Task: estimate the r2SCAN+rVV10 result for monoclinic AgHgSbSe2 (P2_1/m).
Answer: formation energy from the elements -0.1 eV per atom

Task: estimate the r2SCAN+U result for 2H-BaNiO3 (P63/mmc).
Answer: formation energy from the elements -1.9 eV per atom

Q: What does r²SCAN give for a statistically disordered mixed crystal of CuGa0.25B0.75Se2 (I-42d)?
A: The formation energy from the elements is -0.3 eV per atom.

Q: What does r²SCAN give for a statistically disordered mixed crystal of MnCoSi0.25Ge0.75 (Pnma)?
A: The formation energy from the elements is -0.3 eV per atom.

Q: What does r²SCAN give for tetragonal Sr2Cu6P5 (I4/mmm)?
A: The formation energy from the elements is -0.5 eV per atom.

Task: estimate the r2SCAN+U result for a random alloy of V0.5Rh1.5O3 (R-3c).
Answer: formation energy from the elements -1.4 eV per atom

Q: What does r2SCAN+rVV10 give for InF (Pbcm)?
A: The formation energy from the elements is -1.9 eV per atom.

Q: What does r²SCAN give for a statistically disordered mixed crystal of Ba2Ir0.733Sn0.267O4 (I4/mmm)?
A: The formation energy from the elements is -2.3 eV per atom.

Task: estimate the r²SCAN result for tetragonal TmCuAs2 (P4/nmm).
Answer: formation energy from the elements -0.9 eV per atom

Q: What does r²SCAN give for GdH2 (Fm-3m)?
A: The formation energy from the elements is -0.7 eV per atom.
Experimentally, it has a formation enthalpy of -0.6778 eV/atom (single crystal, 298 K).

Q: What does r²SCAN give for a random alloy of Ba0.2Ca1.8CuO3 (Immm)?
A: The formation energy from the elements is -2.4 eV per atom.

Q: What does r²SCAN give for a statistically disordered mixed crystal of ZnSiAs0.219P1.781 (I-42d)?
A: The formation energy from the elements is -0.4 eV per atom.

Task: estimate the r2SCAN+rVV10 result for K4GeSe4 (P-43n).
Answer: formation energy from the elements -1.2 eV per atom

Q: What does r2SCAN+U+rVV10 give for SrMnI4 (C2/m)?
A: The formation energy from the elements is -1.4 eV per atom.

Q: What does r²SCAN give for cubic ScB12?
A: The formation energy from the elements is -0.2 eV per atom.

Q: What does r²SCAN give for a statistically disordered mixed crystal of Ti0.75Re0.25 (P6_3/mmc) (remark: The cell didn't keep the structure that is given, since the atoms of one kind of site moved 0.41 Å together, its atoms lie 0.40 Å (rms) from their sites and it was strained by 11%, so its values are those of a distorted form)?
A: The formation energy from the elements is -0.2 eV per atom.

Q: What does r2SCAN+rVV10 give for wurtzite MgSe?
A: The formation energy from the elements is -1.5 eV per atom.
Measurements on MgSe (NaCl type (B1), Fm-3m) find a formation enthalpy of -272 kJ/mol, or -1.41 eV/atom (298 K).

Q: What does r²SCAN give for a statistically disordered mixed crystal of Cu3As0.25Sb0.75Se4 (I-42m)?
A: The formation energy from the elements is -0.2 eV per atom.

Q: What does r2SCAN+rVV10 give for a statistically disordered mixed crystal of ZnSnSb0.208As1.792 (I-42d)?
A: The formation energy from the elements is -0.2 eV per atom.

Q: What does r2SCAN+U give for a random alloy of CaCo0.75Mg0.25Si2O6 (C2/c)?
A: The formation energy from the elements is -3.0 eV per atom.

Task: estimate the r2SCAN+U+rVV10 result for alpha-VO(SO4) (P4/n).
Answer: formation energy from the elements -1.9 eV per atom
Experiment gives VO(SO4) (phase not stated) a formation enthalpy of -1309 kJ/mol (298 K).

Task: estimate the r²SCAN result for alpha-MgSO4.
Answer: formation energy from the elements -2.1 eV per atom
When it is measured, the formation enthalpy is -1284.9 kJ/mol (298 K).

Q: What does r²SCAN give for hexagonal Gd2CBr (P6_3/mmc)?
A: The formation energy from the elements is -1.1 eV per atom.

Q: What does r²SCAN give for a random alloy of Mo1.25Ta3.75Si3 (I4/mcm)?
A: The formation energy from the elements is -0.6 eV per atom.